ωB97M-V//r²SCAN+rVV10 predicts that the etch step (*Ge)(*Si)(*SiH)SiF + HF(g) → (*Ge)(*Si)SiF2 + *SiH2 (HF breaking the Si-Si dimer bond; Ge in place of one of the site's Si neighbours) on dimer-reconstructed Si(100)-(2×1) surface with each dimer atom capped by one H (surface area of 1.18 nm² per cell) (remark: not checked against measurements) has an adsorption energy before reaction (negative if bound) of -0.37 eV and an energy of reaction, separated reactants to product of -1.64 eV.
r²SCAN+rVV10 predicts that the reaction O-H* + Si(nPr)Cl3 → O-Si(nPr)Cl2* + HCl (first ligand exchange) on α-cristobalite SiO2(101) with single silanols (one OH per surface Si) at 4.9 per nm² (A = 1.63 nm² per surface cell) (remark: not checked against measurements) has an adsorption energy before reaction (negative if bound) of -0.61 eV, an energy change on going from the separated reactants to the separated products of -0.48 eV, a reaction energy at the most stable site found, from separated reactants to separated products of -0.64 eV, a reaction energy excluding product desorption (separated reactants to adsorbed products) of -0.98 eV and a desorption energy of the gaseous product of 0.50 eV.